Simulation summary

| Formula | Case | Theory | Remark | ΔRA relative to the clean boundary [fΩ m²] | Specific resistance [fΩ m²] | 1 − T̄ (T̄ = mean electron transmission probability) [%] | Landauer–Büttiker conductance per unit area [×10¹⁵ S/m²] |
|---|---|---|---|---|---|---|---|
| fcc Cu Σ3(111)[1-10] symmetric tilt GB (coherent twin) with O solute | interstitial, 3.01 solute atoms per nm² | LAK + Landauer transport | the same calculation in r2SCAN missed its lab check on pure metals' clean boundaries | 0.406 | 0.433 | 32.6 | 0.7513 |